Calculated properties

crystal  symmetry  functional  result
Ni8SbAs2  C2/m  DFT-r2SCAN  density of states at the Fermi level with spin-orbit coupling 0.45 per eV per atom
MnIrAl2 intermetallic  I4/mmm, no. 139  DFT-r2SCAN  density of states at the Fermi level with spin-orbit coupling 0.34 per eV per atom; cohesive energy per atom with spin-orbit coupling (SOC) 4.90 eV/atom
Y8Si3Te4S  R-3m  r2SCAN+rVV10  density of states at the Fermi level with spin-orbit coupling 0.28 per eV per atom
Ca2AuGe3 (calcium gold germanide)  Fddd, no. 70  DFT-r2SCAN  density of states at the Fermi level with spin-orbit coupling 0.16 per eV per atom
Au2GeP2  C2/m, no. 12  DFT-r2SCAN  density of states at the Fermi level with spin-orbit coupling 0.30 per eV per atom
Sc4FeAu3 intermetallic  P4/mmm, no. 123  DFT-r2SCAN  density of states at the Fermi level with spin-orbit coupling 0.81 per eV per atom
CaLa4Ir2 intermetallic  Ima2, no. 46  DFT-r2SCAN  density of states at the Fermi level with spin-orbit coupling 0.89 per eV per atom; cohesive energy per atom with spin-orbit coupling (SOC) 4.79 eV/atom
Ba8IrAu2 intermetallic  C2/m, no. 12  DFT-r2SCAN  density of states at the Fermi level with spin-orbit coupling 0.64 per eV per atom
Sc6As2P3Te  C2/m, no. 12  DFT-r2SCAN  density of states at the Fermi level with spin-orbit coupling 0.19 per eV per atom
HfZrMnSi2 (hafnium zirconium manganese silicide)  C2/m, no. 12  DFT-r2SCAN  density of states at the Fermi level with spin-orbit coupling 0.45 per eV per atom; cohesive energy per atom with spin-orbit coupling (SOC) 5.61 eV/atom
WRh2Cu intermetallic  I4/mmm, no. 139  DFT-r2SCAN  density of states at the Fermi level with spin-orbit coupling 0.42 per eV per atom; cohesive energy per atom with spin-orbit coupling (SOC) 5.66 eV/atom
K2UOs3O12  C2  DFT-r2SCAN  density of states at the Fermi level with spin-orbit coupling 0.33 per eV per atom